First-principles data

| Compound | Case | Functional | Remark | Ir 4f7/2 core-level binding energy relative to EF (calibrated against one experimental peak) [eV] | ΔEB(Ir 4f7/2) relative to the substrate line [eV] |
|---|---|---|---|---|---|
| Ir(111)-(2×2) with 0.25 ML of O in fcc sites | surface Ir atom (bonded to H and 9 Ir, and to B of the adsorbate; 1.1 Å below the adsorbate-free surface's top heavy atom) beside reacted B2H6 (split into B2H4 (on Ir and O) and 2 × H (on Ir)), 0.98 nm⁻² coverage | RPBE ΔSCF on r²SCAN+rVV10 geometries | its lab check passed, but had no case like this; other products may be lower | 60.51 | -0.30 |